RPBE on r²SCAN geometries predicts that Pt incorporated on the Mo sublattice (PtMo) in molybdenum silicide (MoSi₂) in I4/mmm, No. 139 (remark: not checked against measurements; may not be converged with the cell's size) has a solution energy (against bulk Pt and bulk Mo) of 1.94 eV.
ωB97X-D3(BJ) predicts that gaseous Mo(NtBu)Me (name: (tert-butylimido)(methyl)molybdenum) has a Mo-N distance of 1.723 Å, a Mo-C distance (center to ligand) of 2.159 Å and a C-Mo-N angle of 133 degrees.
rev-vdW-DF2//r²SCAN+rVV10 gives the reaction O-H* + HfCl4 → O-HfCl3* + HCl on m-ZrO₂(-111) hydroxylated with 4.5 bridging OH nm⁻² (1.33 nm² cell) (remark: not checked against measurements) a reaction energy (from the separated reactants to the adsorbed products) of -2.05 eV, a reaction energy (from the separated reactants to the separated products) of -1.54 eV and a desorption energy of the gaseous product of 0.51 eV.
r2SCAN gives a missing Si atom (VSi) in ruthenium silicide (RuSi) in Pm-3m, No. 221 a relaxation volume (216-site supercell) of -6.5 Å³ and a distance from the vacant site to the nearest Ru atom of 2.58 Å.
DD-RSH-CAM gives Cl incorporated on the O sublattice (ClO) in ZrSiO₄ in I4₁/amd, No. 141 a distance from the Cl atom to its nearest neighbour, Si (charge +1) of 2.05 Å, a displacement of the Cl atom from the lattice site (charge +1) of 0.27 Å, a distance from the Cl atom to its nearest neighbour, Zr (charge -1) of 2.39 Å and a displacement of the Cl atom from the lattice site (charge -1) of 0.22 Å.
r²SCAN+rVV10 gives an individual Ru ad-atom on Ru(0001) whose topmost layer has one in four atoms replaced by Sb (remark: this method missed its lab check on metal adatoms; functionals disagree on its spin; the slab's magnetism may be an artefact; the added element's arrangement is assumed) an adsorption energy from the free atom (negative if bound) of -4.408 eV.
ωB97M-V//ωB97X-D3(BJ) gives gaseous TiCl2(OtBu)⁺ (cation of: (tert-butoxo)dichlorotitanium) a ground-state spin multiplicity of 1.
ωB97M-V//ωB97X-D3(BJ) predicts that gaseous ZrCl2 (name: zirconium dichloride) (remark: not a one-electron transition, so may not be a spectrum's first strong band) has a vertical ionization energy of 7.42 eV.
DD-PBE0 on r²SCAN+rVV10 geometries gives Ti-site co-substituted SrTiO₃ perovskite (1 Zn + 2 Nb, 8-f.u. cell) (lowest arrangement found, stress-free, space group P1) (remark: not checked against measurements; functionals give different space groups) a calculated band gap of 3.05 eV.
PBEsol gives the band of the antisymmetric Si-N stretch of N bonded to Hf and two Si (one mode per cell) at the reacting site after the step N-HfCl3* + NH3 → N-HfCl2(NH2)* + HCl (earlier: HfCl4 binds at N-H and loses Cl as HCl) on β-Si3N4(0001) with 6.0 NH2 and 6.0 NH per nm² (1.5 nm² cell) (remark: not checked against measurements; the product may have lower forms) an infrared intensity (per cell, field normal to the surface) of 38 km/mol.
r²SCAN-D4//ωB97X-D3(BJ) gives the gas-phase ion-pair formation e⁻ + SiMe2F → SiMe2⁺ + F⁻ + e⁻ (remark: not checked against measurements) a thermochemical threshold energy at 0 K of 9.97 eV.
harmonic transition-state theory on rev-vdW-DF2 gives the reaction CH2OH* → HCHO* + H* on Ir(111) (remark: this method missed its lab check on barriers) a log10 of the forward rate constant in s⁻¹ (200 °C) of 7.2, a log10 of the forward rate constant in s⁻¹ (300 °C) of 8.1, a log10 of the forward rate constant in s⁻¹ (400 °C) of 8.8 and a log10 of the backward rate constant in s⁻¹ (300 °C, per site at unit coverages) of 7.3.